Computed values

Al-O bond scission in Al(OH)2(H2O)-OSi(OH)3 (Al silicate cluster model) by aqueous HF in the presence of H3O⁺, 1 M pre-complexed etchant, +3 explicit H2O, new metal-ligand bond forms first
functional: ωB97M-V/C-PCM//B3LYP-D4
remark: this method missed its lab check; includes the metal's uptake of water; the metal may hold too few waters; forms with a further bridge, which can be much lower, were left out
Gibbs energy of the product complex relative to the separated reactants (25 °C): -89.8 kJ/mol

2-atom Zn cluster on Ru(0001) covered by a full monolayer of H in fcc hollow sites, not reacted with the substrate
functional: r²SCAN+rVV10
remark: this method missed its lab check
energy of the heaped or upright form less the flat-lying form: 0.52 eV

F-terminated bixbyite Y2O3(111) (3.1 F nm⁻²), ligand transfer F* + TiCl4 → Cl* + TiFCl3, which hands Cl to a top Y atom (originally bonded to 3 O and 3 F), 1.94 nm² surface cell
functional: HSE06-D3(BJ)//r²SCAN+rVV10
remark: not checked against measurements; the reagent may bind far more strongly at the surface's O
adsorption energy before reaction (negative if bound): -2.89 eV

reaction Sc(MeCp)3(g) + 3 Al(CH3CH(CH2)CH3)3(g) → Al3Sc(s) + 3 cyclo[C(CH2)CHCHCHCH](g) + 9 CH3C(CH2)CH3(g) + 6 H2(g)
functional: CCSD(T) with measured sublimation enthalpies and rev-vdW-DF2's formation energy of the solid
reaction enthalpy at 298 K: 11.04 eV

GaN(10-10), with one F on each top Ga and one H on each top N, Hf atom (in Cl4Hf; bonded to 4 Cl, and to 2 F of the surface) of reacted HfCl4 (turned into Cl4FHf (with F from the slab, on F and Ga)), adsorbed at a surface density of 1.01 × 10¹⁴ per cm²
functional: PBEsol ΔSCF on r²SCAN+rVV10 geometries
remark: not checked against measurements; other products may be lower; less sure for a transition metal in a compound
core-level Hf 4f7/2 binding-energy shift (relative to Hf bonded to 4 Cl in gaseous HfCl4): -1.30 eV

In vacancy near the interface of pseudomorphic In0.5Ga0.5As on InP(001), in InP, 6.7 Å from interface 1, bonded to 4 P atoms
functional: hybrid DFT (HSE06)
remark: one site in one model; the defect moves or rebonds away from this site; this method missed its lab check
effective correlation energy U (charge +2): -0.71 eV
effective correlation energy U (charge +1): 1.33 eV

amorphous SiO2 surface at a coverage of 4.1 OH per nm², C atom (in C12H28HfO4; bonded to H, O and 2 C; C-O 1.48 Å, C-C 1.51 Å) of reacted Hf(OiPr)4 (split into C9H21HfO3 (on O) and C3H7O (on Si)), adsorbed at a surface density of 0.34 × 10¹⁴ per cm²
functional: PBEsol ΔSCF on r²SCAN+rVV10 geometries
remark: not checked against measurements; one small patch, and a learned potential made the glass; the surface is metastable, as it has a lower form; other products may be lower
core-level C 1s binding-energy shift (relative to C bonded to H, O and 2 C in gaseous Hf(OiPr)4): 0.29 eV

the aqueous cleavage of the Si-O bond of Si(OH)3-OH by H3PO4, 6 further explicit waters, etchant at 1 mol/L, an alternative to the lowest path found, associative path
functional: PBE0-D3(BJ)/SMD//B3LYP-D4
remark: this method missed its lab check
Gibbs energy barrier at 25 °C (largest rise from the reactants or any minimum reached first): 68.2 kJ/mol